First-principles data

[r²SCAN] Ga1 Ni3 Sc2 [P63/mmc]: magnitude of the Ni quadrupole coupling constant = 8.27 MHz, highest Ni NQR frequency = 4.29 MHz, main component V_zz of the EFG tensor at Ga = -2.78 ×10²¹ V/m², η_Q(Ga) = 0.00, magnitude of the Ga quadrupole coupling constant = 11.5 MHz, highest Ga NQR frequency = 5.75 MHz
[r²SCAN] Ag1 Sn4 Sr2 Zn3 [P-4m2]: bare plasma frequency ω_pl = 4.29 eV, RMS Fermi velocity = 7.68 ×10⁵ m/s, product of electrical resistivity ρ and carrier mean free path λ = 22.7 ×10⁻¹⁶ Ω m², lowest plasma frequency ω_p = 2.46 eV, maximum plasma frequency = 4.96 eV, resistivity–mean free path product along the best axis = 17.4 ×10⁻¹⁶ Ω m²
[r²SCAN] Au1 Pd6 Sc1 [P4/mmm]: bulk modulus B = 168 GPa
[r²SCAN] In1 Mn2 Pd3 [Cmmm]: Mn 3d projected DOS at the Fermi level (states/eV per Mn atom) = 0.19, Pd 4d projected DOS at the Fermi level (states/eV per Pd atom) = 0.14, In 5s projected DOS at the Fermi level (states/eV per In atom) = 0.074, In 5p projected DOS at the Fermi level (states/eV per In atom) = 0.39
[r2SCAN+rVV10] Br4 In1 Tl1 [P2/c]: mean Tl Bader volume = 31.7 Å3, mean In Bader volume = 18.9 Å3, mean Br Bader volume = 39.7 Å3
[r²SCAN] Au1 Pd3 Pt2 [P4/mmm]: bulk modulus B = 202 GPa
[r²SCAN] Fe2 La2 Mn1 [C2/m]: mean atoms-in-molecules (AIM) charge on La = 0.99 e, mean atoms-in-molecules (AIM) charge on Mn = -0.29 e, mean atoms-in-molecules (AIM) charge on Fe = -0.85 e
[r²SCAN] Ba1 In4 La3 [Pmma]: magnetization M = 0.00 μB per atom
[r²SCAN] Au2 Ba5 Ga2 [Cmce]: Ba 5p electron count per atom (filled states) = 6.0, occupied Ba 5p band center relative to the Fermi level = -14.25 eV, Au 5d electron count per atom (filled states) = 9.9, occupied Au 5d band center relative to the Fermi level = -4.63 eV, Ga 4s electron count per atom (filled states) = 1.5, occupied Ga 4s band center relative to the Fermi level = -5.60 eV
[r2SCAN+U] Cs3 F7 Mo1 [P4/mbm]: nearest-neighbour bond length d(Mo–F) = 1.94 Å, nearest-neighbour bond length d(Cs–F) = 2.95 Å
[r²SCAN] Cs3 Nb2 O8 Pu1 [P-3m1]: electron effective mass m_n* (density of states) = 9.3 m₀, effective DOS N_c (T = 300 K) = 7.2e+20 cm⁻³, energy offset of the next same-spin conduction band = 0.00 eV, hole density-of-states effective mass = 23 m₀, N_v at 300 K = 2.8e+21 cm⁻³, splitting between the top valence band and the next same-spin band = 0.18 eV
[r²SCAN] FeSi-type chromium monosilicide: Cr 3d electron count per atom (filled states) = 5.3, occupied Cr 3d band center relative to the Fermi level = -2.20 eV, Si 3p electron count per atom (filled states) = 2.8, occupied Si 3p band center relative to the Fermi level = -4.27 eV